Simulation summary

GGA-PBEsol run on ordered AlP0.2As0.8 [I-4m2] (remark: doubtful) finished: electron effective mass = 0.32 m0